Computed values

A sheet of O3 Sn1 Zr1 [R-3, rhombohedral] (2-layer) was studied in DFT (LDA), where its electron effective mass equals 1.37 m_e.

ordered Cu3Zn0.5Cd0.5Sn2O6 [I4mm, tetragonal] was studied in rev-vdW-DF2 (remark: doubtful: the cell and its end members may not have kept one structure), where its energy of mixing from Cu3CdSn2O6 and Cu3ZnSn2O6 in the P4mm structure equals -0.600 meV/atom.